Computed values

| compound | symmetry | case | functional | remark | result |
|---|---|---|---|---|---|
| LaSi$_{2}$NbO$_{8}$ | I$\bar{4}$, #82 | - | r2SCAN+rVV10 | doubtful | average electron effective mass 4.49 m₀ |
| Zr8Pt2AgAu | I4/mmm | - | PBEsol | - | mean density of states in a window of roughly ±0.4 eV centred on E$_{F}$ 0.652 states/eV per atom |
| LiLa$_{2}$AuO$_{2}$Se$_{2}$ | P$\bar{4}$m2, #115 | +2.4% (001) biaxial strain | r2SCAN | - | cell volume per atom 20 Å³ per atom |
| CO$_{2}$ (carbon dioxide) | R$\bar{3}$c, #167 | 3 GPa | PET-OMAD-S+D3(BJ) (machine-learned potential) | - | lowest optical phonon frequency at Γ (imaginary shown as negative) 49.13 cm⁻¹ |
| LiRhAl$_{2}$ | Fm$\bar{3}$m, #225 | - | LDA | - | calculated energy band gap 0.0 eV |
| VZnAl2 | I-4m2 | - | HISS | - | calculated energy band gap 0.0 eV |
| FePdCu$_{2}$ | P4mm, #99 | - | EAM (force field) | - | cell volume per atom 13 Å³ per atom |
| L10 manganese aluminum | - | -2.4% biaxial strain parallel to (110), zero out-of-plane strain | PBEsol | - | lowest optical phonon frequency at Γ (imaginary shown as negative) 309.6 cm⁻¹ |